DFT results

crystal; space group; system; functional; remark; result
FeB(110)/TiGe2(111); -; -; r2SCAN+rVV10; -; "interface separation energy 2.54 J/m^2; d_min (film–substrate) 2.13 Å; contact potential difference Φ(FeB) − Φ(TiGe2) 0.56 eV"
Li2CN2; I4/mmm, No. 139; at T = 600 K; DFT-r2SCAN; -; "percentage contribution of four-phonon processes to the scattering of heat-carrying phonons 24; wave-like tunneling share of κL in percent 5"
Ce2O2BrCl; P4mm; -; r2SCAN+U shifted to the HSE06 gap; -; "calculated absorption onset relative to the band gap 0.53 eV; ideal solar cell efficiency η (thickness L = 0.5 μm, direct absorption) 0.4 %"
Ta2WFe; Fm-3m, No. 225; -; DFT-r2SCAN; -; ΘCW 390 K
CdPa4O10; I4/m, No. 87; -; DFT-HSE06; -; calculated smallest direct band-gap energy Eg,dir 0.33 eV
Ba5Ta4O15; P-3m1, No. 164; point defect W_Ta, 2c site (0, 0, 0.31), most favorable growth conditions for this defect; r2SCAN with HSE06 band edges; further charges may be stable; energy of defect formation with the Fermi level at the gap centre -1.23 eV
Cs3Ca(AsO4)2; C2/m, No. 12; -; r2SCAN shifted to the HSE06 gap; -; n(589 nm) 1.30
SrGa2O4; P2_1, No. 4; vanadium dopant on a gallium site, 2a site, fractional coordinates 0.22, 0.67, 0.72, growth limit where the defect forms most readily; r2SCAN with HSE06 band edges; further charges may be stable; energy of defect formation with the Fermi level at the gap centre -0.52 eV
Cs2HgNpCl6; Pmmn, No. 59; -; r2SCAN+rVV10; -; "magnitude of e²qQ/h at the Hg site 36.6 MHz; highest NQR transition frequency for Hg 20.6 MHz"
PuSnBr5; P-1, No. 2; -; r2SCAN+rVV10; -; "minimum Sn–Br interatomic distance 2.74 Å; minimum Pu–Br interatomic distance 2.88 Å"
Tl2HfSe3; P2_1/m, No. 11; point defect Se_Tl, site multiplicity 2, Wyckoff letter e, coordinates 0.06 0.25 0.16; DFT-HSE06; -; "transition level (−/+) above Ev 0.19 eV; transition level (−/+) below Ec 0.83 eV"
ZnSnP2(100) deposited on Pb2ZrTiO6(110) [perovskite (100)]; -; -; r2SCAN+rVV10 with HSE06 band edges; this method missed its lab check; conduction band offset (ZnSnP2 relative to Pb2ZrTiO6) -1.54 eV